Calculated properties

crystal	symmetry	theory	result
Ca₂MnV₂O₈·2H₂O	P1̄	r2SCAN+U	electron mass (at 13° from [1−10]) 3.4 m_e; electron mass (at 17° from [110]) 5.3 m_e; electron mass (at 12° from the normal to the ab plane) 11 m_e
Tl2Y2ZrSe6	C2/m	r2SCAN+rVV10	electron mass (along b) 0.39 m_e; electron mass (at 19° from the normal to the bc plane) 1.3 m_e; electron mass (at 19° from c) 2.9 m_e
CaBe2(PO4)2	P21/c	DFT (r2SCAN)	electron mass (at 20° from [101]) 0.53 m_e; electron mass (at 23° from [10−1]) 0.57 m_e; electron mass (along b) 0.58 m_e
MnC₆O₂N₆H₈	C2/m	r2SCAN+rVV10	electron mass (at 19° from the normal to the ab plane) 14 m_e; electron mass (along b) 21 m_e
SnMg₃SrN₄	Cm	DFT (r2SCAN)	electron mass (along b) 0.21 m_e; electron mass (at 13° from the normal to the ab plane) 0.22 m_e; electron mass (at 13° from a) 0.26 m_e
C₈H₂₀AlN₃	P1̄	r2SCAN+rVV10	electron mass (at 16° from [110]) 0.70 m_e; electron mass (at 8° from [1−11]) 0.85 m_e; electron mass (at 14° from [10−1]) 1.1 m_e
C₁₀H₂₀N₂O₂	P1̄	r2SCAN+rVV10	electron mass (at 3° from a) 8.7 m_e
C₁₅H₁₅F₂N₃O₄S	P1̄	r2SCAN+rVV10	electron mass (along c) 4.0 m_e
CdTlNaF₆	P4₂nm	DFT (r2SCAN)	electron mass (in the ab plane) 0.60 m_e; electron mass (along c) 0.56 m_e
CsTlSc2S4	P-6m2	DFT (r2SCAN)	electron mass (in the ab plane) 0.61 m_e; electron mass (along c) 15 m_e
Cd₂MgRb₃Cl₉	P3̄m1	r2SCAN+rVV10	electron mass (in the ab plane) 0.32 m_e; electron mass (along c) 0.35 m_e
Ac₄O₄Se₃	Amm2	DFT (r2SCAN)	electron mass (along a) 0.12 m_e; electron mass (along b) 1.7 m_e; electron mass (along c) 2.3 m_e
Cs₂ZnBr₄ (cesium tetrabromozincate)	P2₁/m	r2SCAN+rVV10	electron mass (at 24° from the normal to the bc plane) 0.44 m_e; electron mass (across that direction) 0.38 m_e
Sr2AsI	R-3m	r2SCAN+rVV10	electron mass (in the ab plane) 0.42 m_e; electron mass (along c) 0.43 m_e
Tl₂GeCl₂F₄	C2/m	r2SCAN+rVV10	electron mass (along [10−1]) 0.47 m_e; electron mass (along b) 1.1 m_e; electron mass (at 25° from the normal to the ab plane) 1.8 m_e
Ba₃TeS₂	P3̄m1	r2SCAN+rVV10	electron mass (in the ab plane) 0.42 m_e; electron mass (along c) 0.45 m_e
Cs₂SeS₂	Cmc2₁	r2SCAN+rVV10	electron mass (along a) 0.34 m_e; electron mass (along c) 0.58 m_e; electron mass (along b) 4.1 m_e
Pb₂CaSrBr₈	P2/m	r2SCAN+rVV10	electron mass (along b) 0.30 m_e; electron mass (at 9° from c) 0.85 m_e; electron mass (at 9° from the normal to the bc plane) 7.3 m_e
Ag₃BaF₆	Cmmm	DFT (r2SCAN)	electron mass (along a) 13 m_e; electron mass (along b) 18 m_e
Tl2Hg3F8	C2/m	DFT (r2SCAN)	electron mass (at 13° from the normal to the bc plane) 0.46 m_e; electron mass (at 13° from c) 0.82 m_e; electron mass (along b) 1.0 m_e
Ag₃RbGeS₄	P2₁/m	r2SCAN+rVV10	electron mass (along b) 0.29 m_e; electron mass (at 16° from the normal to the bc plane) 0.33 m_e; electron mass (at 16° from c) 0.34 m_e
PbNaBr₂Cl	Cmcm	r2SCAN+rVV10	electron mass (along a) 0.40 m_e; electron mass (along c) 0.50 m_e; electron mass (along b) 2.1 m_e
Pu₂PaNa₃N₆	C2/m	DFT (r2SCAN)	electron mass (along b) 0.18 m_e
UCaLiN₃	P2₁/m	DFT (r2SCAN)	electron mass (at 16° from the normal to the bc plane) 13 m_e; electron mass (along b) 13 m_e; electron mass (at 16° from c) 27 m_e
C26H24N2O6	P-1	r2SCAN+rVV10	electron mass (at 10° from [110]) 3.3 m_e; electron mass (at 10° from [101]) 8.8 m_e; electron mass (at 19° from [1−1−1]) 14 m_e
AuOF	R-3	DFT (r2SCAN)	electron mass (in the ab plane) 2.3 m_e; electron mass (along c) 1.7 m_e
Ga₂Na₂Te₃S	C2	r2SCAN+rVV10	electron mass (at 20° from c) 0.24 m_e; electron mass (along b) 0.29 m_e; electron mass (at 20° from the normal to the bc plane) 0.30 m_e
IrLa₂K₂O₇	R3̄c	DFT (r2SCAN)	electron mass (in the ab plane) 5.2 m_e
NaVMo2O8	C2/m	r2SCAN+U	electron mass (along b) 2.9 m_e; electron mass (along a) 5.2 m_e; electron mass (normal to the ab plane) 47 m_e
SnMgP₂O₇	P1̄	DFT (r2SCAN)	electron mass (at 12° from the normal to the ac plane) 0.81 m_e; electron mass (at 15° from a) 3.7 m_e; electron mass (at 13° from the normal to the ab plane) 4.8 m_e
Ga₂Na₂SeS₂	C2/m	DFT (r2SCAN)	electron mass (at 5° from the normal to the bc plane) 0.27 m_e; electron mass (along b) 0.28 m_e; electron mass (at 5° from c) 0.55 m_e
Ca2Ge3O8	C2/m	DFT (r2SCAN)	electron mass (along b) 0.32 m_e; electron mass (at 8° from c) 0.41 m_e; electron mass (at 8° from the normal to the bc plane) 0.50 m_e